Calculated properties

[SevenNet-0 (machine-learned potential)] Rb₅K₃Th₂Se₈ (P1): energy relative to the composition-weighted average of K₄ThSe₄ and Rb₄ThSe₄ in their C2/m forms = 2.436 meV atom⁻¹